| Compound | Symmetry | Functional | γ_surf [J m⁻²] |
|---|---|---|---|
| (010)-oriented Cd2BaO3 surface | Imm2, No. 44 | r2SCAN meta-GGA | 0.81 |